Computed values

hydroxylated monoclinic ZrO2(-111), with 4.5 bridging OH per nm², reaction O-H* + O-HfCl3* → (O)2HfCl2* + HCl (later ligand exchange; following O-H* + HfCl4 → O-HfCl3* + HCl; the grafted Hf is bonded to two O and one OH of the surface), 1.33 nm² cell
functional: RPBE//r2SCAN+rVV10
remark: not checked against measurements
ΔE_rxn (separated products): 1.65 eV
reaction energy to the separated products at the best site found: 0.91 eV
energy of reaction to the adsorbed products (desorption not included): 1.37 eV
desorption energy of the gas-phase product: 0.28 eV

clean Cu(111), reaction Ru(dmbd)(CO)3 → Ru(CO)3* + dmbd* (Ru(dmbd)(CO)3 = tricarbonyl(2,3-dimethylbutadiene)ruthenium) at a full inhibitor layer of 3-hexyne (bound by hexyne → C6H9* + ½ H2; 2.7 per nm²), less one molecule per cell,, in-plane cell area 1.48 nm², pressure of the gas 10 Pa
functional: transition-state theory on optB88-vdW//r2SCAN+rVV10
remark: not checked against measurements; a by-product's leaving isn't counted; an unconfirmed saddle; the inhibitors move aside, over an unknown barrier; the product can fall back, so it assumes a further step that takes 1 s; with estimated vibrations
base-10 logarithm of the per-site net rate in s⁻¹ at 150 °C, assuming no competing reactions: -9.4
base-10 logarithm of the per-site net rate in s⁻¹ at 250 °C, assuming no competing reactions: -8.3
base-10 logarithm of the per-site net rate in s⁻¹ at 350 °C, assuming no competing reactions: -7.7

product complex of the gas-phase ligand exchange Ni(CH2CHCH2)Cp + SiH2Cl2 → NiCpCl + SiH2ClCH2CHCH2, 2S+1 = 1
functional: ωB97M-V//ωB97X-D3(BJ)
remark: not checked against measurements
enthalpy minus the summed enthalpies of the isolated reactants, all at 298 K: -23.1 kJ mol⁻¹

a-InGaZnO4, O atom (bonded to 2 In and 1 Zn; 3.53 Å from the defect) at an O vacancy (charge 0; the missing O was bonded to 3 In and 1 Ga; nearest metals In at 1.7 Å, In at 2.2 Å, Ga at 2.2 Å, In at 2.3 Å and Ga at 3.5 Å)
functional: LAK on r2SCAN geometries
remark: such values missed their lab check; a learned potential made the glass; it may ionize in a larger cell
C_Q (e²qQ/h) of ¹⁷O: 4.45 MHz

a-SiO2 (4.1 OH/nm²), etch step (*O)2SiF2 + HF(g) + iPrOH(g) → (*O)SiF3 + *OH + CH3(CH(CH3)(OH))(g) (HF breaking the Si-O back bond, with iPrOH as the proton's relay; once the site has reacted with 1 HF), site: Si, initial bonds: F 1.57 Å, F 1.58 Å, O 1.60 Å, O 1.61 Å, bond broken: 1.61 Å, cell area: 1.45 nm²
functional: r2SCAN+rVV10
remark: one patch of a glass that a learned potential made; one site of one small amorphous model; the surface is metastable, as it has a lower form
change in perpendicular dipole moment per cell from the starting surface to the end of the step (positive towards the vacuum, any evolved gas removed): -0.15 e Å

the reaction SiIN(CH3)2* → N(CH3)2* + SiI* on Si-terminated TaSi2(10-12)
functional: r2SCAN+rVV10//rev-vdW-DF2
remark: not checked against measurements
reaction energy relative to isolated adsorbed species, without coadsorbate interactions: -0.28 eV

a-InGaZnO (In:Ga:Zn = 4:1:1), O atom (bonded to 2 In and 1 Ga; 2.44 Å from the defect) at an O vacancy holding two H (charge 0; as two H on metals; the missing O was bonded to 2 In, 1 Ga and 1 Zn; nearest metals Ga at 2.0 Å, In at 2.4 Å, Zn at 2.4 Å, In at 2.5 Å and In at 3.2 Å)
functional: LAK on r2SCAN geometries
remark: such values missed their lab check; a learned potential made the glass
C_Q (e²qQ/h) of ¹⁷O: 5.39 MHz

bare CoSi2(111), ending in a Si-Co-Si trilayer, surface Co atom (bonded to 7 Si, and to Zr of the adsorbate; 0.6 Å below the adsorbate-free surface's top heavy atom; one of 3 alike) beside intact adsorbed Zr(NMe2)4, coverage 0.91 per nm²
functional: r2SCAN ΔSCF on r2SCAN+rVV10 geometries
remark: its lab check passed, but had no case like this; its calibration, in a metal, may not carry over
Co 2p3/2 core-electron binding energy (CEBE) from EF on a scale anchored to one measured line: 778.38 eV

CsCl-type NiAl(110) / CsCl-type RuAl(110) junction, stacking listed from the bottom, up to 2.1% strain, close-packed rows aligned
functional: r2SCAN
remark: an idealized interface
interlayer spacing (between the lower NiAl and the upper RuAl): 2.07 Å
shortest Al-Al distance (between the lower NiAl and the upper RuAl): 2.95 Å
d_min(Al–Ru) between the lower NiAl and the upper RuAl: 2.49 Å
d_min(Ni–Al) between the lower NiAl and the upper RuAl: 2.58 Å
d_min(Ni–Ru) between the lower NiAl and the upper RuAl: 2.90 Å

gas-phase reaction Mo(N(CH3)2)4 + SiH3OH → Mo(N(CH3)2)3(OSiH3) + HN(CH3)2, second reactant: a molecular model of a lone silanol, in its smallest model; surface modeled: silica
functional: transition-state theory with Eckart tunneling on ωB97M-V//ωB97X-D3(BJ)
remark: not checked against measurements; overstated, as the saddle lies below the reactants
log10 of the reaction efficiency k/k_coll at 100 °C in the high-pressure limit: -3.7
log10 of the reaction efficiency k/k_coll at 200 °C in the high-pressure limit: -4.1
log10 of the reaction efficiency k/k_coll at 300 °C in the high-pressure limit: -4.3
log10 of the reaction efficiency k/k_coll at 400 °C in the high-pressure limit: -4.5

amorphous Al2O3 with 7.2 OH per nm², Si3H8 adsorbed, 1.11 nm² cell
functional: rev-vdW-DF2//r2SCAN+rVV10
remark: not checked against measurements; includes a surface proton's move; one patch of a glass that a learned potential made; the slab has a lower form
energy change on adsorption of the intact molecule (negative if bound): -0.73 eV

clean Mo(110), reaction triazole → C2H3N3* (with its ring open; triazole = 1,2,4-triazole), A = 1.12 nm² per cell
functional: RPBE//r2SCAN+rVV10
remark: not checked against measurements
ΔEr for forming the adsorbed products from the non-interacting reactants, with the surface annealed: -2.60 eV